At the PBEsol level, orthorhombic B₄CoMg [Pbam] shows a lowest principal resistivity ρ_min at 300 K (phonon scattering only) of 22.90 μΩ-cm, a ratio of the largest to the smallest principal resistivity of 1.90, an electron-phonon resistivity at 77 K in the Ziman approximation of 0.94 μΩ-cm, a temperature coefficient of the phonon-limited resistivity at 300 K of 0.560 % per K, a Drude relaxation time at 300 K of 33.4 fs and a DFT-PBEsol intraband plasma frequency of 2.21 eV.

According to r²SCAN, orthorhombic AlDyPt [Pnma] has an atomic volume of 19 A^3/atom.